{"compound": "NiSnSb", "space_group": "R-3m", "system": "(0001) surface, 21.1 Å film", "method": "LDA", "computed band gap [eV]": 0.00}
{"compound": "MgCd2Zn2S5", "space_group": "Imm2, orthorhombic", "method": "HSE06", "computed smallest direct gap [eV]": 2.749}
{"compound": "1T-VS2", "space_group": "P-3m1", "system": "Sn substituting for S, 1 in 18", "method": "r2SCAN+D3(BJ)", "density of states within about 0.4 eV of the Fermi level [states/eV per atom]": 0.418, "spin polarisation near the Fermi level [%]": 81.39, "net spin moment of the cell [μB]": 12.99, "largest spin moment on one atom [μB]": 1.438}
{"compound": "MgPd3P", "system": "(010)-oriented film, thickness ≈ 8 Å, indices referred to the ordered cell, Li substituted for the outermost Mg", "method": "HISS+SOC", "density of states within about 0.2 eV of the Fermi level [states/eV per atom]": 0.406}
{"compound": "fluorite-type PtSn2", "system": "vanadium substituting for Sn, substitution level 1/16", "method": "BEEF-vdW", "remark": "doubtful", "substitution energy [eV]": 0.71}
{"compound": "Sr3Fe2SnO9", "space_group": "P-3, trigonal", "method": "PBEsol", "density of states within about 0.4 eV of the Fermi level [states/eV per atom]": 0.252, "spin polarisation near the Fermi level [%]": -20.27, "largest spin moment on one atom [μB]": 2.854}
{"compound": "Ta2Nb2V3C7", "space_group": "R-3m", "method": "PET-OMat-S (machine-learned potential)", "elastic constant C44 [GPa]": 201.2, "Poisson's ratio (Hill average)": 0.242}
{"compound": "B20 PtAl", "space_group": "P213", "method": "OFR2", "density of states within about 0.4 eV of the Fermi level [states/eV per atom]": 0.241}
{"compound": "Ga13N2", "space_group": "R-3m, rhombohedral", "method": "PET-OMat-S (machine-learned potential)", "shear modulus (Hill average) [GPa]": 29.56, "Young's modulus (Hill average) [GPa]": 74.89, "elastic constant C11 [GPa]": 106.7, "elastic constant C12 [GPa]": 37.41, "elastic constant C13 [GPa]": 25.80, "elastic constant C33 [GPa]": 93.14}
{"compound": "MnCr2GeSe6", "space_group": "R3, rhombohedral", "system": "neutral Xe in an interstitial position, 30-atom cell, μi = μi(pure element)", "method": "PBEsol", "defect formation energy [eV]": 4.19}
{"compound": "Al5BN3As3", "space_group": "P3m1, trigonal", "system": "neutral vacancy on the N sublattice (site 1 of 3), supercell of 48 atoms", "method": "r2SCAN", "density of states within about 0.4 eV of the Fermi level [states/eV per atom]": 0.120}
{"compound": "Cs3Y3Zn3BiSe8", "space_group": "Cm, monoclinic", "system": "middle pair", "method": "SOGGA", "remark": "doubtful: it includes the strain energy of another functional's geometry", "interaction energy of the pair (negative for attraction) [eV]": -0.153}